Computed values

| crystal | functional | remark | shortest bond from adsorbate Nb to surface Si [Å] | shortest bond from adsorbate Nb to surface Nb [Å] | shortest bond from adsorbate Br to surface Nb [Å] | shortest bond from adsorbate Br to surface Si [Å] | longest Nb-Br bond length within the adsorbate [Å] |
|---|---|---|---|---|---|---|---|
| NbBr<sub>5</sub> adspecies on the Si termination of NbSi<sub>2</sub>(10-12) | rev-vdW-DF2 | some starts fell apart, so it may be short-lived | 2.55 | 3.36 | 2.65 | 2.36 | 2.88 |